First-principles data

## h-BN, (v_{B}–v_{N}) defect complex, using measured cell parameters, net charge 0
DFT-r2SCAN results
remark: such values missed their lab check, which had only other elements
B 1s binding energy shift from the defect-free crystal in the initial-state approximation, for one atom 1.8 Å from the defect centre (lower value of 2 site types at this distance): 0.17 eV
initial-state B 1s core-level binding energy shift relative to the pristine crystal for an atom 1.8 Å from the defect center (higher value of 2 inequivalent site types at that distance): 0.26 eV
B 1s binding energy shift from the defect-free crystal in the initial-state approximation, for one atom 2.3 Å from the defect centre (lower value of 2 site types at this distance): 1.08 eV
initial-state B 1s core-level binding energy shift relative to the pristine crystal for an atom 2.3 Å from the defect center (higher value of 2 inequivalent site types at that distance): 1.16 eV
mean initial-state B 1s binding energy shift of 2 atoms at 3.2 Å from the defect centre, relative to the pristine crystal: -0.23 eV
mean initial-state B 1s binding energy shift of 2 atoms at 3.4 Å from the defect centre, relative to the pristine crystal: -0.07 eV